| Compound | Symmetry | Functional | Remark | Result |
|---|---|---|---|---|
| Mg1 P1 | P4₂/mnm, No. 136 | DFT-r2SCAN | - | mean Bader charge on magnesium atoms 1.61 e; mean Bader charge on phosphorus atoms -1.61 e |
| Pt2 Sc1 Ta1 | Amm2, No. 38 | DFT-r2SCAN | - | mean Bader charge on scandium atoms 1.63 e; mean Bader charge on tantalum atoms 1.38 e; mean Bader charge on platinum atoms -1.50 e |
| C₇H₈O₂S | P1̄, No. 2 | r2SCAN+rVV10 | - | second-order elastic constant C45 0.3 GPa; second-order elastic constant C46 0.2 GPa; second-order elastic constant C56 5.5 GPa |
| Sr2CeCrO6 | P21/c | r2SCAN+U | - | calculated VBM–CBM gap 0.85 eV |
| Al4 Ba2 Cu1 Ga3 | P4̄m2, No. 115 | DFT-r2SCAN | - | mean Bader charge on barium atoms 1.16 e; mean Bader charge on copper atoms -0.96 e; mean Bader charge on gallium atoms -1.44 e; mean Bader charge on aluminum atoms 0.74 e |
| Cs1 Fe1 I3 | C2/c, No. 15 | r2SCAN+U+rVV10 | - | second-order elastic constant C11 31.3 GPa; second-order elastic constant C12 10.3 GPa; second-order elastic constant C13 6.7 GPa; second-order elastic constant C22 30.5 GPa; second-order elastic constant C23 6.6 GPa; second-order elastic constant C33 35.1 GPa |
| RbIn2PuI6 | R3 | r2SCAN+rVV10 | - | atomic volume 46.6 A^3/atom |
| N1 O1 Ti4 | I4₁md, No. 109 | DFT-HSE06 | - | calculated VBM–CBM gap 0.00 eV |
| Cu1 P2 Sc6 | P6̄2m, No. 189 | DFT-r2SCAN | - | magnetic moment at the Cu site 0.10 μ_B |
| Al8 Mg1 | I4/mmm, No. 139 | DFT-r2SCAN | metallic, and in good metals electrons carry most of the heat | Pugh ratio (K/G) 1.94; longitudinal wave speed cL 7.25 km s⁻¹; transverse speed of sound 4.00 km s⁻¹; average acoustic velocity 4.46 km s⁻¹; Debye temperature θD 521 K; κ_min 1.3 W/m·K |
| La4PdC | C2/c | DFT-r2SCAN | - | ΔHf -0.31 eV per atom |
| Ag1 K2 Na1 Se2 | Ibam, No. 72 | r2SCAN+rVV10 | - | Ag–Se nearest-neighbor distance 2.81 Å; Na–Se nearest-neighbor distance 2.86 Å; K–Se nearest-neighbor distance 3.29 Å |
| Al1 Ge1 Zr2 | P2₁/m, No. 11 | DFT-r2SCAN | - | unscreened free-carrier plasma energy ħω_p 3.59 eV; lowest principal unscreened plasma frequency 2.60 eV; energy of the lowest-lying plasmon 16.82 eV; solar absorptance of an opaque sample 49 %; visible light transmittance of a 10 nm film 26 %; spectral width of the hyperbolic regime 0.00 eV |
| Ag1 Br6 Cl2 Fe2 | P1̄, No. 2 | DFT-HSE06 | - | size of the largest magnetic moment inside any iron atomic sphere 3.82 μ_B; size of the largest magnetic moment inside any silver atomic sphere 0.29 μ_B; size of the largest magnetic moment inside any chlorine atomic sphere 0.19 μ_B; size of the largest magnetic moment inside any bromine atomic sphere 0.14 μ_B |
| Si1 Te8 V4 | F4̄3m, No. 216 | r2SCAN+rVV10 | - | Vzz(V) 0.95 ×10²¹ V/m²; η of the EFG at V 0.00; magnitude of CQ(V) 1.19 MHz; highest pure quadrupole resonance frequency of vanadium 0.256 MHz; Vzz(Si) 0.00 ×10²¹ V/m² |
| cubic cadmium peroxide | - | DFT-r2SCAN | - | atomic volume 12.5 A^3/atom |